First-principles data

[DFT (r2SCAN)] low-density a-InGaZnO4 (ρ = 5.53 g/cm³), O atom (bonded to 2 In and 2 Zn; 2.82 Å from the defect) at an O vacancy holding one H (charge +1; as H on metal; the missing O was bonded to 1 In, 1 Ga and 2 Zn; nearest metals Ga at 1.9 Å, Zn at 2.0 Å, In at 2.3 Å, Zn at 2.6 Å and Ga at 3.5 Å) (remark: such values missed their lab check; a learned potential made the glass): ¹⁷O quadrupolar coupling constant C_Q = 2.25 MHz, EFG asymmetry parameter η = 0.68